{"formula": "Ti3Sn4OsO16", "sg": "Pmmm", "xc": "r²SCAN+rVV10", "computed electronic band gap [eV]": 0.2}
{"formula": "PbCdZn4BeIn8Se20", "sg": "P1", "xc": "HSE06 hybrid DFT", "computed minimum vertical gap between the valence and conduction bands [eV]": 1.29}
{"formula": "Ti2Ga2O(01-18) slab", "sg": "R-3m", "xc": "r2SCAN meta-GGA", "surface energy per unit area [J m-2]": 1.0}
{"formula": "Zn2Be8PoTe9", "sg": "Pm", "xc": "r²SCAN+rVV10", "cell volume per atom [Å³ per atom]": 24}
{"formula": "Li2GaRhTi2O8", "sg": "P43212", "xc": "r2SCAN meta-GGA", "elastic shear modulus [GPa]": 60, "Young's modulus [GPa]": 157}
{"formula": "NaSr4Cu2Si2Cl3", "sg": "R-3m", "xc": "r²SCAN+rVV10", "D_calc [g/cm^3]": 3.72, "decomposition energy (negative if stable) [meV per atom]": -45, "cohesive energy per atom [eV atom⁻¹]": 3.92, "density of states at the Fermi energy [per eV per atom]": 0.15}
{"formula": "CoGa7Sb8", "sg": "F-43m", "case": "(110) surface", "xc": "RPBE", "adsorption energy of atomic hydrogen at the GGA-RPBE level [eV]": 0.01}
{"formula": "Y2CoP", "sg": "P63/mmc", "xc": "r2SCAN meta-GGA", "cell volume per atom [Å³ per atom]": 22}
{"formula": "Co2HfGe", "sg": "Pnma", "xc": "r2SCAN meta-GGA", "ΔHf [eV atom⁻¹]": -0.3}
{"formula": "NaSr7Zn8O16", "sg": "Cm", "xc": "r2SCAN meta-GGA", "cell volume per atom [Å³ per atom]": 14}
{"formula": "Mg4MnO4N(0 0 1) slab", "sg": "I4/mmm", "xc": "r2SCAN meta-GGA", "remark": "on the MnN side of (001), next to Mn and N", "activation barrier Ea for dissociative adsorption of H2(g) calculated with the r2SCAN functional [eV]": 0.75, "r2SCAN transition-state energy for H2 dissociation [eV]": 0.75, "r2SCAN energy of H2 fragments coadsorbed on neighboring sites [eV]": -0.16}
{"formula": "LiSrMgGaSe4", "sg": "I-4", "xc": "r2SCAN meta-GGA", "decomposition energy (negative if stable) [meV per atom]": 43}
{"formula": "NaMo3Si6N12", "sg": "P-62m", "xc": "r²SCAN+rVV10", "magnetic moment per atom [μB/atom]": 0.0}
{"formula": "Mn2FeAl", "sg": "Imm2", "xc": "r2SCAN meta-GGA", "magnetic moment per atom [μB/atom]": 0.0}
{"formula": "MgCdHfS4(0 0 1) slab", "sg": "Imma", "xc": "r²SCAN+rVV10", "surface energy per unit area [J m-2]": 0.8}
{"formula": "Pd6S", "sg": "P-3m1", "xc": "r2SCAN meta-GGA", "cell volume per atom [Å³ per atom]": 16}